First-principles data

wurtzite GaAs was studied in r2SCAN+rVV10, where its relative energy of the rock-salt form equals 373 meV per atom.